Simulation summary

r2SCAN+rVV10 gives S-covered Nb(110) at a coverage of 3.3 S atoms/nm², starting from the clean surface (simulation cell with a 0.92 nm² cross-section parallel to the surface) (remark: from a provisional projection) a baseline mean ICOHP per surviving Nb–Nb back bond, prior to modification, surface Nb that goes on to bond 1 added S of -2.13 eV and a mean ICOHP of the intact Nb–Nb back bonds after modification, for surface Nb bonded to 1 added S of -1.99 eV.